Simulation summary

Hg3PtSn8 in No. 221
functional: r²SCAN
remark: doubtful
average DOS within approximately ±0.4 eV of the Fermi level: 0.538 states/eV per atom

Au2Ga2SeS3 in No. 8
functional: PBEsol
frequency of the lowest Γ-point optical mode (negative values denote imaginary frequencies): 53.02 1/cm

SrGeF6 (strontium hexafluorogermanate) in No. 225, (111) in-plane biaxial strain of -2.4%
functional: HSE06
volume: 18 Å^3/atom

MnFe2Al3 in No. 123
functional: r²SCAN
total magnetic moment per atom: 0.6 μB/atom

Sc4Se3SCl4 in No. 42, (001) in-plane biaxial strain of -1%
functional: rVV10
volume: 24 Å^3/atom

AgAu5S2F4 in No. 12
functional: PBEsol
average DOS within approximately ±0.4 eV of the Fermi level: 0.179 states/eV per atom
ω_max(Γ) of the simulation cell: 349.8 1/cm

In4AlP3Sb2 in Imm2, at 4 GPa
functional: SevenNet-0 (machine-learned potential)
volume: 27 Å^3/atom

TiSn2S6 in P-31m
functional: LDA
remark: doubtful
average DOS within approximately ±0.2 eV of the Fermi level: 0.151 states/eV per atom